| crystal | system | method | remark | ²⁹Si isotropic hyperfine coupling constant [MHz] | A$_{dip}$(²⁹Si) (A∥ = A$_{iso}$ + 2A_dip) [MHz] |
|---|---|---|---|---|---|
| 3C-SiC | P$_{\mathrm{Si}}$–V$_{\mathrm{Si}}$ complex, 3C polytype, charge -1, spin 1, about Cs symmetry, nucleus: Si with 4 C at 1.82 to 1.92 Å, 1.82 Å from the atom with the most spin, mean of 2 alike | HSE06 hybrid DFT | the isotropic part lacks core polarization | 12.4 | -0.46 |